Calculated properties

| Formula | Case | Theory | Remark | Peak cross-section of the O K-edge absorption (1st of 3 peaks) [Mb] | Peak cross-section of the O K-edge absorption (2nd of 3 peaks) [Mb] | Peak cross-section of the O K-edge absorption (3rd of 3 peaks) [Mb] |
|---|---|---|---|---|---|---|
| low-density a-InGaZnO4 (ρ = 5.53 g/cm³) | O atom (neighbours Zn at 1.98 Å (which has 4 O), In at 2.11 Å (6 O), In at 2.13 Å (6 O), Zn at 2.19 Å (5 O)), quenched structure 1, no defects, broadening of 1 eV, energy axis shifted so the ZnO peak matches experiment | r2SCAN with a full core hole | not checked against measurements; a learned potential made the glass | 0.74 | 0.67 | 1.13 |